Within DFT-PBEsol, Rh-vacancy-assisted migration of Rh-site W in Rh (path: the lowest for long-range travel) (remark: a rival form or path lies close; this method missed its lab check) is found to have a lowest principal value of the elastic dipole difference, saddle point minus orientation-averaged ground state (positive = expansive) of -1.3 eV, an intermediate principal component of the activation elastic dipole, saddle point minus orientation-averaged ground state (positive if it expands the crystal) of 0.1 eV and a largest principal value of the saddle-point elastic dipole tensor relative to the orientationally averaged ground-state dipole tensor (positive for lattice expansion) of 11.9 eV.
Within DFT-PBEsol, Ru diffusing interstitially in m-HfO2 (path: the lowest for long-range travel within one plane, charge +1) (remark: the supercell may bias an open shell's anisotropy; not checked against measurements) is found to have a lowest principal value of the elastic dipole difference, saddle point minus orientation-averaged ground state (positive = expansive) of -0.9 eV, an intermediate principal component of the activation elastic dipole, saddle point minus orientation-averaged ground state (positive if it expands the crystal) of 15.9 eV and a largest principal value of the saddle-point elastic dipole tensor relative to the orientationally averaged ground-state dipole tensor (positive for lattice expansion) of 28.5 eV.
Within hybrid DFT (HSE06), O-vacancy-assisted migration of O-site F in rutile GeO2 (path: the lowest for long-range travel, charge +1) (remark: a rival form or path lies close; not checked against measurements) is found to have a lowest principal value of the elastic dipole difference, saddle point minus orientation-averaged ground state (positive = expansive) of 12.4 eV, an intermediate principal component of the activation elastic dipole, saddle point minus orientation-averaged ground state (positive if it expands the crystal) of 14.6 eV and a largest principal value of the saddle-point elastic dipole tensor relative to the orientationally averaged ground-state dipole tensor (positive for lattice expansion) of 36.4 eV.
Within hybrid DFT (HSE06), Si-vacancy-assisted migration of Si-site Sn in Si (path: the lowest for long-range travel, charge -1) (remark: the same calculation in r2SCAN missed its lab check) is found to have a lowest principal value of the elastic dipole difference, saddle point minus orientation-averaged ground state (positive = expansive) of -16.3 eV, an intermediate principal component of the activation elastic dipole, saddle point minus orientation-averaged ground state (positive if it expands the crystal) of 0.8 eV and a largest principal value of the saddle-point elastic dipole tensor relative to the orientationally averaged ground-state dipole tensor (positive for lattice expansion) of 6.6 eV.
Cr diffusing interstitially in 4H-SiC (path: the lowest for long-range travel within one plane, charge 0) was studied in DFT-PBEsol (remark: a change of spin could lower the barrier; the supercell may bias an open shell's anisotropy; not checked against measurements), where its lowest principal value of the elastic dipole difference, saddle point minus orientation-averaged ground state (positive = expansive) equals -1.8 eV, its intermediate principal component of the activation elastic dipole, saddle point minus orientation-averaged ground state (positive if it expands the crystal) equals 4.1 eV and its largest principal value of the saddle-point elastic dipole tensor relative to the orientationally averaged ground-state dipole tensor (positive for lattice expansion) equals 37.4 eV.
P migration by the interstitial mechanism in HfZrO4 (Pc) (an ordered alloy, path: the lowest for long-range travel along one line, charge -1) was studied in hybrid DFT (HSE06) (remark: a rival form or path lies close; not checked against measurements), where its lowest principal value of the elastic dipole difference, saddle point minus orientation-averaged ground state (positive = expansive) equals -10.5 eV, its intermediate principal component of the activation elastic dipole, saddle point minus orientation-averaged ground state (positive if it expands the crystal) equals 1.0 eV and its largest principal value of the saddle-point elastic dipole tensor relative to the orientationally averaged ground-state dipole tensor (positive for lattice expansion) equals 20.2 eV.
Ga-vacancy-assisted migration of Ga-site Mg in β-Ga2O3 (path: the lowest for long-range travel along one line, charge -4) was studied in hybrid DFT (HSE06) (remark: the pair may not be bound; a rival form or path lies close; not checked against measurements), where its lowest principal value of the elastic dipole difference, saddle point minus orientation-averaged ground state (positive = expansive) equals -10.5 eV, its intermediate principal component of the activation elastic dipole, saddle point minus orientation-averaged ground state (positive if it expands the crystal) equals -0.8 eV and its largest principal value of the saddle-point elastic dipole tensor relative to the orientationally averaged ground-state dipole tensor (positive for lattice expansion) equals 3.1 eV.
Al-vacancy-assisted migration of Al-site Ga in corundum (Al2O3) (path: the lowest for long-range travel, charge -3) was studied in hybrid DFT (HSE06) (remark: a rival form or path lies close; not checked against measurements), where its lowest principal value of the elastic dipole difference, saddle point minus orientation-averaged ground state (positive = expansive) equals -1.1 eV, its intermediate principal component of the activation elastic dipole, saddle point minus orientation-averaged ground state (positive if it expands the crystal) equals 6.5 eV and its largest principal value of the saddle-point elastic dipole tensor relative to the orientationally averaged ground-state dipole tensor (positive for lattice expansion) equals 19.6 eV.
Within hybrid DFT (HSE06), Li diffusing interstitially in α-quartz SiO2 (path: the lowest for long-range travel along one line, charge +1) (remark: not checked against measurements) is found to have a lowest principal value of the elastic dipole difference, saddle point minus orientation-averaged ground state (positive = expansive) of -1.1 eV, an intermediate principal component of the activation elastic dipole, saddle point minus orientation-averaged ground state (positive if it expands the crystal) of -0.9 eV and a largest principal value of the saddle-point elastic dipole tensor relative to the orientationally averaged ground-state dipole tensor (positive for lattice expansion) of 1.2 eV.
Within hybrid DFT (HSE06), O-vacancy-assisted migration of O-site N in C-type Sc2O3 (path: the lowest for long-range travel, charge +1) (remark: a rival form or path lies close; not checked against measurements) is found to have a lowest principal value of the elastic dipole difference, saddle point minus orientation-averaged ground state (positive = expansive) of -0.3 eV, an intermediate principal component of the activation elastic dipole, saddle point minus orientation-averaged ground state (positive if it expands the crystal) of 4.0 eV and a largest principal value of the saddle-point elastic dipole tensor relative to the orientationally averaged ground-state dipole tensor (positive for lattice expansion) of 10.8 eV.
Within hybrid DFT (HSE06), N diffusing interstitially in hexagonal La2O3 (P-3m1, #164) (path: the lowest for long-range travel within one plane, charge -3) (remark: not checked against measurements) is found to have a lowest principal value of the elastic dipole difference, saddle point minus orientation-averaged ground state (positive = expansive) of 3.8 eV, an intermediate principal component of the activation elastic dipole, saddle point minus orientation-averaged ground state (positive if it expands the crystal) of 11.9 eV and a largest principal value of the saddle-point elastic dipole tensor relative to the orientationally averaged ground-state dipole tensor (positive for lattice expansion) of 19.1 eV.
Within DFT-PBEsol, Cu-vacancy-assisted migration of Cu-site In in Cu (path: the lowest for long-range travel) (remark: this method missed its lab check) is found to have a lowest principal value of the elastic dipole difference, saddle point minus orientation-averaged ground state (positive = expansive) of -1.2 eV, an intermediate principal component of the activation elastic dipole, saddle point minus orientation-averaged ground state (positive if it expands the crystal) of 0.5 eV and a largest principal value of the saddle-point elastic dipole tensor relative to the orientationally averaged ground-state dipole tensor (positive for lattice expansion) of 6.1 eV.
Within hybrid DFT (HSE06), Mn migration by the interstitial mechanism in wurtzite GaN (P63mc) (path: the lowest for long-range travel within one plane, charge +2) (remark: a rival form or path lies close; the supercell may bias an open shell's anisotropy; not checked against measurements) is found to have a lowest principal value of the elastic dipole difference, saddle point minus orientation-averaged ground state (positive = expansive) of -0.1 eV, an intermediate principal component of the activation elastic dipole, saddle point minus orientation-averaged ground state (positive if it expands the crystal) of 0.6 eV and a largest principal value of the saddle-point elastic dipole tensor relative to the orientationally averaged ground-state dipole tensor (positive for lattice expansion) of 17.0 eV.
Sb diffusing interstitially in cubic diamond (C) (path: the lowest for long-range travel, charge 0) was studied in DFT (r2SCAN) (remark: a rival form or path lies close; this method missed its lab check), where its lowest principal value of the elastic dipole difference, saddle point minus orientation-averaged ground state (positive = expansive) equals -41.0 eV, its intermediate principal component of the activation elastic dipole, saddle point minus orientation-averaged ground state (positive if it expands the crystal) equals -2.2 eV and its largest principal value of the saddle-point elastic dipole tensor relative to the orientationally averaged ground-state dipole tensor (positive for lattice expansion) equals 53.5 eV.